Computed values

AlN (aluminum nitride), vacancy-assisted diffusion of substitutional Be on Al sites, path: the lowest for long-range travel within one plane, charge -4 by r2SCAN (remark: the pair may not be bound; a rival form or path lies close; not checked against measurements) => migration barrier at a hydrostatic volumetric strain of -1.5% 2.126 eV, migration barrier at a hydrostatic volumetric strain of +1.5% 2.126 eV, diffusion barrier at -2% equibiaxial strain in the (001) plane 2.125 eV, diffusion barrier at +2% equibiaxial strain in the (001) plane 2.075 eV, minimum hopping barrier among orientations at ε = -1% under uniaxial stress σ ∥ [100] 2.094 eV, minimum hopping barrier among orientations at ε = +1% under uniaxial stress σ ∥ [100] 2.063 eV